## otherwise H-covered 4H-SiC(11-20), reaction SiH3Cl(g) → SiH3* + Cl* (dissociative adsorption; SiH3 goes to the C atom and Cl to the Si atom) at two bonded surface atoms (bare Si and bare C), 1.07 nm² cell
HSE06-D3(BJ)//r²SCAN+rVV10 results
remark: not checked against measurements
E_ads of the unreacted molecule (negative = bound): -0.79 eV
reaction energy relative to the separated reactants: -2.98 eV

## H-covered Ge(110), reaction SiH2Cl2(g) + H* → SiH2Cl* + HCl(g) (exchange with a surface group; the two bonds swap partners) at a surface Ge atom, 1.36 nm² cell
ωB97M-V//r²SCAN+rVV10 with a CCSD(T) cluster correction results
remark: not checked against measurements
E_ads of the unreacted molecule (negative = bound): -0.30 eV
overall reaction energy, from separated reactants to separated products: 0.50 eV
E(adsorbed products) − E(separated reactants), before desorption: 0.35 eV
desorption energy E_des (gaseous product): 0.14 eV

## beta-Si3N4 (10-10) surface, 4.5 NH2/nm² + 4.5 NH/nm², reaction N-H* + Hf(NMe2)4 → N-Hf(NMe2)3* + HNMe2 (first ligand exchange), 1.32 nm² cell
HSE06-D3(BJ)//r²SCAN+rVV10 results
remark: not checked against measurements
E_ads of the unreacted molecule (negative = bound): -1.17 eV
overall reaction energy, from separated reactants to separated products: -0.92 eV
reaction energy at the most stable site found, from separated reactants to separated products: -1.22 eV
E(adsorbed products) − E(separated reactants), before desorption: -1.72 eV
desorption energy E_des (gaseous product): 0.80 eV

## α-cristobalite SiO2(101) with 4.9 single silanols per nm², etch step (*O)3SiH + HCl(g) → (*O)2SiHCl + *OH (HCl breaking the Si-O back bond), 1.63 nm² cell
HSE06-D3(BJ)//r²SCAN+rVV10 with a CCSD(T) cluster correction results
remark: not checked against measurements
adsorption energy ΔE_ads of the unreacted species (more negative = more strongly bound): -0.48 eV
reaction energy from separated reactants to product: 0.72 eV

## amorphous InGaZnO4 surface with an OH density of 6.9 nm⁻², reaction O-H* + Si(OEt)4 → O-Si(OEt)3* + EtOH (first ligand exchange), 1.16 nm² cell
HSE06-D3(BJ)//r²SCAN+rVV10 results
remark: not checked against measurements; a more strongly bound state lies off this path; one patch of a glass that a learned potential made
E_ads of the unreacted molecule (negative = bound): -1.33 eV

## Si(100)-(2×1):H, one H per surface dimer atom, reaction Si-H* + SiMe3(NEt2) → Si-SiMe3* + HNEt2 (ligand exchange on a hydrogen-ended surface), 1.18 nm² cell
r²SCAN+rVV10 results
remark: not checked against measurements
E_ads of the unreacted molecule (negative = bound): -0.55 eV
overall reaction energy, from separated reactants to separated products: 0.05 eV
E(adsorbed products) − E(separated reactants), before desorption: -0.27 eV
desorption energy E_des (gaseous product): 0.32 eV

## adsorbate-free GaAs(001)-β2(2×4), reaction PH2C(CH3)3(g) → PHC(CH3)3* + H* (dissociative adsorption; PHC(CH3)3 goes to the Ga atom and H to the As atom) at a threefold atom at the trench's edge and the dimer atom that it bears (bare Ga and bare As), 2.55 nm² cell
rev-vdW-DF2//r²SCAN+rVV10 results
remark: not checked against measurements
E_ads of the unreacted molecule (negative = bound): -1.14 eV
reaction energy relative to the separated reactants: -0.49 eV

## (2×1) Si0.5Ge0.5(100) with one hydrogen atom chemisorbed on each atom of the surface dimers, etch step (*GeH)(*Si)2SiH + H2O(g) → (*Si)2SiH(OH) + *GeH2 (H2O breaking the Si-Ge dimer bond), at the Si that starts bonded to H at 1.49, Si at 2.35, Si at 2.36 and Ge at 2.46 Å, whose 2.46 Å bond breaks, 1.22 nm² cell
RPBE//r²SCAN+rVV10 results
remark: not checked against measurements; one random arrangement of the alloy
adsorption energy ΔE_ads of the unreacted species (more negative = more strongly bound): 0.08 eV
reaction energy from separated reactants to product: -0.21 eV

## H-covered AlN(000-1), reaction SiH4(g) + H* → SiH3* + H2(g) (exchange with a surface group; the molecule's H atom bonds to the surface group's H atom, and the rest of the molecule stays on the surface) at a surface N atom, H on three top atoms in four, 1.00 nm² cell
RPBE//r²SCAN+rVV10 results
remark: not checked against measurements
E_ads of the unreacted molecule (negative = bound): 0.09 eV
overall reaction energy, from separated reactants to separated products: 0.19 eV
E(adsorbed products) − E(separated reactants), before desorption: 0.21 eV
desorption energy E_des (gaseous product): -0.01 eV

## otherwise H-covered diamond(111), reaction C2H2(g) → C2H2* (addition to dangling bonds; one C atom bonds to each site) at two neighbouring top atoms (bare C and bare C), 0.88 nm² cell
rev-vdW-DF2//r²SCAN+rVV10 results
remark: not checked against measurements; a structure isn't fully relaxed; its electronic state is in doubt
E_ads of the unreacted molecule (negative = bound): -0.22 eV
reaction energy relative to the separated reactants: -4.52 eV

## clean NiAl(110) slab, etch step SF6(g) → 2 F (each on 1 Al) + SF4 (on 1 Ni), where the SF4 is held only through its F, with no bond from its S to the surface (SF6 breaking its S-F bond), 0.92 nm² cell
RPBE//r²SCAN+rVV10 results
remark: not checked against measurements
adsorption energy E_ads prior to reaction, with negative values for exothermic adsorption: 0.09 eV
reaction energy from the separated reactants to the product: -2.91 eV

## fluorinated (-111)-oriented slab of monoclinic HfO2 with 18.3 × 10¹⁴ fluorine atoms per cm², ligand transfer F* + AlCl3 → Cl* + AlFCl2, which hands Cl to a top Hf atom (originally bonded to 5 F and 3 O), 1.31 nm² cell
RPBE//r²SCAN+rVV10 results
remark: not checked against measurements; the starting site has a lower form; the surface is metastable, as it has a lower form
adsorption energy E_ads prior to reaction, with negative values for exothermic adsorption: -0.03 eV

## β-ZrF4(-111) surface, ligand transfer F* + Si(CH3)4 → CH3* + SiF(CH3)3, which hands CH3 to a top Zr atom (originally bonded to 6 F), 1.80 nm² cell
rev-vdW-DF2//r²SCAN+rVV10 results
remark: not checked against measurements
adsorption energy E_ads prior to reaction, with negative values for exothermic adsorption: -0.39 eV
net reaction energy including product desorption, relative to the separated reactants: 0.87 eV
energy of the adsorbed products relative to the separated reactants, before desorption: 0.17 eV
desorption energy of the product molecule: 0.70 eV

## pristine W(110) surface, reaction ZnEt2 → ZnEt* + Et* (dissociative adsorption), 1.13 nm² cell
r²SCAN+rVV10 results
remark: not checked against measurements
E_ads of the unreacted molecule (negative = bound): -2.23 eV
reaction energy relative to the separated reactants: -3.10 eV
reaction energy ΔE, separated reactants → product, at the most favorable site found: -3.15 eV

## bare Mo(110), reaction GaMe3 → GaMe2* + Me* (dissociative adsorption), 1.12 nm² cell
rev-vdW-DF2//r²SCAN+rVV10 results
remark: not checked against measurements
E_ads of the unreacted molecule (negative = bound): -1.65 eV
reaction energy relative to the separated reactants: -2.52 eV

## fluorinated α-phase Al2O3(0001) with 15.3 F per square nanometre, ligand transfer F* + Hacac → acac* + HF, which hands acac to a top Al atom (originally bonded to 3 O and 3 F), 1.37 nm² cell
ωB97M-V//r²SCAN+rVV10 results
remark: not checked against measurements
adsorption energy E_ads prior to reaction, with negative values for exothermic adsorption: -0.50 eV
net reaction energy including product desorption, relative to the separated reactants, for the lowest-energy surface form found: 1.31 eV

## fluorinated wurtzite ZnO(10-10) with 11.9 F/nm², ligand transfer F* + TiCl4 → Cl* + TiFCl3, which hands Cl to a top Zn atom (originally bonded to 4 F and 1 O), 1.34 nm² cell
rev-vdW-DF2//r²SCAN+rVV10 results
remark: not checked against measurements; a ligand has nearly transferred in the adsorbed state; the surface is metastable, as it has a lower form
adsorption energy E_ads prior to reaction, with negative values for exothermic adsorption: -0.84 eV

## adsorbate-free anatase TiO2(101), etch step Cl2(g) → Cl (on 1 O) + Cl (on 1 Ti) (Cl2 breaking its Cl-Cl bond), 1.16 nm² cell
ωB97M-V//r²SCAN+rVV10 results
remark: not checked against measurements
adsorption energy E_ads prior to reaction, with negative values for exothermic adsorption: -0.44 eV
reaction energy from the separated reactants to the product: -0.03 eV

## fluorinated (-111)-oriented slab of monoclinic ZrO2 with 18.0 × 10¹⁴ fluorine atoms per cm², ligand transfer F* + AlCl(CH3)2 → Cl* + AlF(CH3)2, which hands Cl to a top Zr atom (originally bonded to 5 F and 3 O), 1.33 nm² cell
r²SCAN+rVV10 results
remark: not checked against measurements; the starting site has a lower form; the surface is metastable, as it has a lower form
adsorption energy E_ads prior to reaction, with negative values for exothermic adsorption: -1.45 eV
energy of the adsorbed products relative to the separated reactants, before desorption: -1.42 eV
net reaction energy including product desorption, relative to the separated reactants, for the lowest-energy surface form found: 0.19 eV

## clean (10-10) surface of GaN, reaction SiH4(g) → SiH3* + H* (dissociative adsorption; SiH3 goes to the N atom and H to the Ga atom) at two bonded surface atoms (bare Ga and bare N), 1.32 nm² cell
HSE06-D3(BJ)//r²SCAN+rVV10 results
remark: not checked against measurements
E_ads of the unreacted molecule (negative = bound): -0.57 eV
reaction energy relative to the separated reactants: -2.66 eV